First-principles data

[hybrid DFT (HSE06)] beta-Si3N4, nearest-neighbor Al_Si–C_Si pair, N↑ − N↓ equivalent to 1 μB at q = 0 and 0 μB at q = -1, higher-lying local minimum at q = -1: mass-weighted displacement ΔQ between charge states 0 and -1 = 1.26 amu^½ Å, largest shift in atomic position between the relaxed 0 and -1 charge states = 0.16 angstrom
[DD-r²SCAN] 4H-SiC, nearest-neighbor Mg_Si–Ti_Si pair, on two quasi-cubic Si lattice sites, total spin moment 1 μB in the -1 charge state and 0 μB in the -2 charge state: mass-weighted displacement ΔQ between charge states -1 and -2 = 0.79 amu^½ Å, largest shift in atomic position between the relaxed -1 and -2 charge states = 0.07 angstrom
[DFT (r2SCAN)] corundum (Al2O3), Ni_i defect, total spin moment of 1 μB in the -1 charge state and 0 μB in the -2 charge state (remark: one charge is never the lowest (negative U)): mass-weighted displacement ΔQ between charge states -1 and -2 = 4.43 amu^½ Å, largest shift in atomic position between the relaxed -1 and -2 charge states = 0.67 angstrom
[DD-r²SCAN] orthorhombic HfO2 [Pca2_1], La_Hf defect, total spin moment of 1 μB in the 0 charge state and 0 μB in the -1 charge state (remark: the same atoms are lower as another defect): mass-weighted displacement ΔQ between charge states 0 and -1 = 3.24 amu^½ Å, largest shift in atomic position between the relaxed 0 and -1 charge states = 0.24 angstrom
[hybrid DFT (HSE06)] diamond cubic Si [Fd-3m], nearest-neighbor N_Si–Sn_Si pair, total spin moment of 0 μB in the +1 charge state and 1 μB in the 0 charge state: mass-weighted displacement ΔQ between charge states +1 and 0 = 2.34 amu^½ Å, largest shift in atomic position between the relaxed +1 and 0 charge states = 0.32 angstrom
[hybrid DFT (HSE06)] monoclinic InGaZnO4 [P2/m], nearest-neighbor Sn_Ga–V_In pair, ordered cation arrangement, at the In site with 6 O nearest neighbours, mean distance 2.19 Å, net magnetization 2 μB in charge state +2 and 1 μB in charge state +1 (remark: the same atoms are lower as another defect): mass-weighted displacement ΔQ between charge states +2 and +1 = 2.96 amu^½ Å, largest shift in atomic position between the relaxed +2 and +1 charge states = 0.19 angstrom
[hybrid DFT (HSE06)] ordered Hf0.5Zr0.5O2 [Pc], nearest-neighbor C_O–H_i pair, at an O site coordinated by 2 Hf and 1 Zr (mean distance 2.11 Å), magnetic moment 1 μB in charge state +2 and 0 μB in charge state +1, metastable configuration in charge state +1 (remark: it has rearranged away from the named sites; one charge is never the lowest (negative U)): mass-weighted displacement ΔQ between charge states +2 and +1 = 2.12 amu^½ Å, largest shift in atomic position between the relaxed +2 and +1 charge states = 0.22 angstrom